Task: estimate the HSE06 result for interstitial Cu near the interface of amorphous SiO2 on amorphous InGaZnO4 (0.2 Å into the amorphous InGaZnO4 from interface 2, bonded to 4 O at charge +3, bonded to 2 O at charge +1) (remark: one site in one model; the glass itself may hold the carrier; not converged with the cell's size; includes rebonding).
Answer: E − EV of amorphous InGaZnO4 for the vertical +1 → +2 transition 0.15 eV, reorganisation energy released in charge state +2 after vertical charge transition from +1 2.01 eV and ΔQ between the relaxed geometries of charge states +2 and +1 19.5 amu^½ Å